Simulation summary

CaYAgSe3 (space group Cmcm) | HSE06 | heat of formation: -1.64 eV atom⁻¹
PdNiMnSe6 (space group P312, trigonal) | rVV10 (remark: not the ground state) | heat of formation: -0.30 eV atom⁻¹
LiRbH2Cl4 (space group I422, tetragonal) | PBEsol+D3(BJ) | heat of formation: -1.50 eV atom⁻¹
Au2AgCsSe2 (space group C2/m, monoclinic) | r²SCAN | heat of formation: -0.55 eV atom⁻¹